Computed values

When a substitutional N impurity at the O site in wurtzite ZnO in P63mc, no. 186 (neutral charge state, 1 unpaired electron, defect concentration 1 × 10²⁰ cm⁻³) is calculated with HSE06 (partly with r²SCAN force constants) + T-matrix and Boltzmann transport (remark: the same calculation in r2SCAN missed its lab check; leaves out scattering by the defect's spin or reorientation; the change in the bonds probably reaches beyond the atoms calculated), the mean phonon-defect scattering rate (1.5 THz) is 12 ns⁻¹, the mean phonon-defect scattering rate (2 THz) is 27 ns⁻¹, the mean phonon-defect scattering rate (3 THz) is 28 ns⁻¹ and the mean phonon-defect scattering rate (4 THz) is 16 ns⁻¹.

When a substitutional B impurity at the Si site in beta-Si3N4 (neutral charge state, 1 unpaired electron, defect concentration 1 × 10²⁰ cm⁻³) is calculated with HSE06 (partly with r²SCAN force constants) + T-matrix and Boltzmann transport (remark: the same calculation in r2SCAN missed its lab check; leaves out scattering by the defect's spin or reorientation; this method makes the pure crystal's conductivity far too high), the mean phonon-defect scattering rate (2 THz) is 0.15 ns⁻¹, the mean phonon-defect scattering rate (3 THz) is 0.91 ns⁻¹, the mean phonon-defect scattering rate (4 THz) is 2.1 ns⁻¹, the mean phonon-defect scattering rate (6 THz) is 23 ns⁻¹, the mean phonon-defect scattering rate (8 THz) is 71 ns⁻¹ and the mean phonon-defect scattering rate (12 THz) is 85 ns⁻¹.

When a substitutional Au impurity at the In site in ZnInGaO4 in R3m, no. 160 (ordered model, q = +2, n_def = 1×10²⁰ cm⁻³, without phonon-carrier scattering) is calculated with r²SCAN + T-matrix and Boltzmann transport (remark: this method missed its lab check on dopants that give free carriers; the defect's scattering is probably a little low; the change in the bonds probably reaches beyond the atoms calculated; the real, disordered material conducts heat much less well), the mean phonon-defect scattering rate (0.5 THz) is 0.039 ns⁻¹, the mean phonon-defect scattering rate (1 THz) is 0.57 ns⁻¹ and the mean phonon-defect scattering rate (1.5 THz) is 3.1 ns⁻¹.

We ran HSE06 (partly with r²SCAN force constants) + T-matrix and Boltzmann transport on a substitutional Cr impurity at the Ga site in zinc-blende GaP in F-43m, no. 216 (defect charge -1, spin moment 4 μ_B, concentration 1·10²⁰ cm⁻³, neglecting scattering by free electrons and holes) (remark: the same calculation in r2SCAN missed its lab check on dopants that give free carriers; the defect's scattering is probably a little low; leaves out scattering by the defect's spin or reorientation; rough, as its electronic state depends on the k-points) and found that its mean phonon-defect scattering rate (0.5 THz) is 0.20 ns⁻¹, its mean phonon-defect scattering rate (1 THz) is 5.6 ns⁻¹, its mean phonon-defect scattering rate (1.5 THz) is 94 ns⁻¹, its mean phonon-defect scattering rate (2 THz) is 120 ns⁻¹ and its mean phonon-defect scattering rate (3 THz) is 66 ns⁻¹.

We ran HSE06 (partly with r²SCAN force constants) + T-matrix and Boltzmann transport on Mn on Ga's site in β-Ga2O3 in C2/m (octahedral Ga site, neutral, 4 unpaired electrons, 1e20 defects/cm³) (remark: the same calculation in r2SCAN missed its lab check; leaves out scattering by the defect's spin or reorientation; the longest shear waves are probably too slow) and found that its mean phonon-defect scattering rate (1 THz) is 0.30 ns⁻¹.

When interstitial As in 4H-SiC in P63mc (4H polytype, neutral, 1 unpaired electron, 1e20 defects/cm³) is calculated with r²SCAN + T-matrix and Boltzmann transport (remark: this method missed its lab check; leaves out scattering by the defect's spin or reorientation), the mean phonon-defect scattering rate (2 THz) is 1.2 ns⁻¹, the mean phonon-defect scattering rate (3 THz) is 8.8 ns⁻¹, the mean phonon-defect scattering rate (4 THz) is 69 ns⁻¹, the mean phonon-defect scattering rate (6 THz) is 350 ns⁻¹, the mean phonon-defect scattering rate (8 THz) is 210 ns⁻¹ and the mean phonon-defect scattering rate (12 THz) is 140 ns⁻¹.